Calculated properties

* CdGe2Sn3Se6 (C2/m, no. 12): PBEsol (remark: doubtful: the cell and its end members may not have kept one structure) enthalpy of mixing ΔH_mix from the P4/mmm end members CdSnSe2 and GeSnSe2 7.038 meV atom⁻¹